When a Ru2Ti3(101) slab in P4/mmm, tetragonal (6.0 Å film) is calculated with DFT-PBEsol, the electron work function is 3.92 eV. When neutral Ag_Zn in Ag2Cl4Zn in I-4, tetragonal (35-atom cell, from the pure elements) is calculated with DFT-PBEsol, the defect formation enthalpy ΔH_f is 2.69 eV. We ran DFT-HSE06 on AuGa2La in Cmcm, orthorhombic and found that its formation enthalpy is -0.75 eV/atom. We ran HISS on CrRh3 in P-6m2, hexagonal and found that its DOS near E_F (about ±0.4 eV) is 0.629 states/eV per atom.